First-principles data

At the r2SCAN+rVV10 level, the (001) GaZn2S3I surface in Pnma shows an ionization potential of 6.57 eV.
According to r2SCAN, a neutral N vacancy in RbB4CN3 in Pmma (N-rich) has a formation energy of 7.07 eV.
At the r2SCAN level, the (20-21) Ga2PdLa6 surface in P-62m shows a surface energy of 0.88 J/m2.
According to r2SCAN, the (0001) IrMn3 surface in P63/mmc has a surface energy of 1.76 J/m2.
According to r2SCAN, ZrYAs2 in R-3m has a phonon-limited resistivity at 300 K along the best direction in r2SCAN of 26.52 μΩ cm, a ratio of the highest to the lowest resistivity by direction in r2SCAN of 1.04, a phonon-limited resistivity at 77 K by Ziman's formula in r2SCAN of 4.16 μΩ cm, a rise of the phonon-limited resistivity with temperature at 300 K in r2SCAN of 0.361 % per K, a Drude lifetime of the electrons at 300 K in r2SCAN of 8.3 fs and a plasma energy in r2SCAN of 4.69 eV.
According to r2SCAN+rVV10, Si3S5 in P-1 has a density of 2.03 g/cm³, an energy above competing phases of 166 meV/atom and a cohesive energy of 4.27 eV/atom.
At the r2SCAN level, the (30-31) CaCu5-type Co5Y surface shows a surface energy of 2.04 J/m2.
According to r2SCAN+rVV10, AlGaSb2 in Pmn21 has a density of 4.90 g/cm³, an energy above competing phases of 3 meV/atom and a cohesive energy of 3.31 eV/atom.
According to r2SCAN, the (001) Ir2SrAs2 surface in I4/mmm has a surface energy of 0.63 J/m2.
At the r2SCAN+rVV10 level, Bi3Sr5 in P63/mcm shows a shear modulus of 22 GPa and a Young's modulus of 53 GPa.
According to r2SCAN+rVV10, AsTe in Fm-3m has a shear modulus of 24 GPa and a Young's modulus of 65 GPa.
According to the study of a defect in DD-RSH-CAM (with r2SCAN's lattice and size correction), K replacing Ba in TaGaBa2O6 in Fm-3m has a defect's donor level by DD-RSH-CAM, below the conduction-band bottom of 5.74 eV, a defect's acceptor level by DD-RSH-CAM, above the valence-band top of 1.32 eV and a defect's deepest level by DD-RSH-CAM, from the nearer band edge of 1.32 eV.
At the r2SCAN+rVV10 level, Cs2S6O19 in P-1 shows a formation energy of -1.46 eV/atom.
According to r2SCAN+rVV10, Sc4Ge7Cl in Cmcm has a bulk modulus of 85 GPa.
According to r2SCAN, Ti11Si5 in Amm2 has a volume of 15.7 Å³/atom.
According to r2SCAN, NbTaC2 in P4/nmm has a volume of 11.2 Å³/atom.
According to r2SCAN, Pt6Nb4Ti5B18 in P-3m1 has a density of 9.68 g/cm³, an energy above competing phases of 107 meV/atom, a cohesive energy of 6.65 eV/atom and a states at Fermi level of 0.31 per eV per atom.
According to r2SCAN, CsNaSnSi5As6 in P21/m has a computed least direct gap of 1.44 eV.
At the r2SCAN+rVV10 level, Na3(CO3)F in R-3c shows a magnetic moment of 0.00 μB/atom.
At the r2SCAN level, NiY3Si3 in C2/m shows a density of 4.79 g/cm³, an energy above competing phases of -23 meV/atom, a cohesive energy of 5.33 eV/atom and a states at Fermi level of 0.40 per eV per atom.
According to r2SCAN+rVV10, PaTcTe6S4O28 in P1 has a bulk modulus of 34 GPa.
According to r2SCAN, Sn2Ti6C5 in P-3m1 has a formation energy of -0.82 eV/atom.
According to HSEsol, In6Au5Se12I in Fmm2 has a volume of 29.0 Å³/atom.
At the r2SCAN+rVV10 level, CdMg3Sc4Sb4Te4 in P4/mmm shows a magnetic moment of 0.00 μB/atom.
According to r2SCAN+rVV10, AgLiF4 in Cmc21 has a formation energy of -1.88 eV/atom.
According to r2SCAN, the (001) Cu3Ca2Ba2O8 surface in I4/mmm (remark: on (001), nearest to Ba and O) has a barrier to splitting gaseous H2 in r2SCAN of 0.21 eV, a barrier to splitting adsorbed H2 in r2SCAN of 0.29 eV and a transition-state energy for splitting H2 in r2SCAN of 0.21 eV.
According to r2SCAN+rVV10, Ga3AgTe5 in P213 has a density of 5.71 g/cm³, an energy above competing phases of 139 meV/atom and a cohesive energy of 2.96 eV/atom.
At the LDA level, Y27Ge53 in C2 shows a formation energy of -0.70 eV/atom.
At the r2SCAN level, Au4Li2Rb in P4/mmm shows a magnetic moment of 0.00 μB/atom.
At the r2SCAN level, the (0001) surface of TiTa4N3 in R-3m shows a work function of 3.76 eV.
According to r2SCAN, the (0001) WAl2O6 surface in P-31m has an ionization potential of 9.25 eV.
According to r2SCAN, a neutral S-site vacancy in ThCu2Sr2S5 in C2/m has a change of the net moment by a vacancy of 0.00 μB.